Calculated properties

rVV10 gives BaCuFSe (P4/nmm) a mean atomic volume of 21.0 A^3/atom.